Calculated properties

formula & space group & case & measured & theory & remark & result \\
\hline
scheelite-type yttrium orthovanadate & - & -2.4% biaxial strain in the (100) plane & - & OFR2 & doubtful & harmonic average of the effective mass of holes over crystal directions 2.052 m_0 \\
AgCNSe & Pnnm & -1.2% biaxial strain in the (010) plane & - & r²SCAN & - & harmonic average of the effective mass of holes over crystal directions 0.701 m_0; total energy per atom referenced to zero strain 0.835 meV/atom; average in-plane stress (σ_xx + σ_yy)/2 (tensile > 0) -0.412 GPa \\
Ag4Ge2S4TeSe & Cm & - & - & PBEsol & doubtful & harmonic average of the effective mass of holes over crystal directions 0.150 m_0 \\
21H-silicon carbide & P3m1, No. 156 & +2% biaxial strain in the (0001) plane & unstrained SiC (6H, P63mc): hole mass = 1 m_e & GFN1-xTB (tight binding) & - & harmonic average of the effective mass of holes over crystal directions 0.880 m_0 \\
C4H5N3O2 & P1 & +1.5% uniaxial strain along [100] & - & rVV10 & - & harmonic average of the effective mass of holes over crystal directions 1.466 m_0 \\
C2F6Hg2O6S2 & P-1, No. 2 & - & - & rMGGAC & doubtful & harmonic average of the effective mass of holes over crystal directions 4.756 m_0 \\
Lu3InO6 & R-3, No. 148 & - & - & r²SCAN & doubtful & harmonic average of the effective mass of holes over crystal directions 2.668 m_0 \\
quicklime & Pm-3m, No. 221 & at 2 GPa & - & AM05 & - & harmonic average of the effective mass of holes over crystal directions 0.696 m_0 \\
GaSiGe2C3N & Pm & - & - & r2SCAN+D3(BJ)-ATM & - & harmonic average of the effective mass of holes over crystal directions 0.549 m_0 \\
MgPb3S4 & C2/m & - & - & PBEsol & - & harmonic average of the effective mass of holes over crystal directions 0.217 m_0 \\
ordered Cs0.5Rb0.5CaSb & P4mm, No. 99 & - & - & r²SCAN & doubtful & harmonic average of the effective mass of holes over crystal directions 2.769 m_0 \\
ordered In0.5Al1.5S0.5Te2.5 & Cm, No. 8 & at 3 GPa & - & LDA & doubtful & harmonic average of the effective mass of holes over crystal directions 0.546 m_0 \\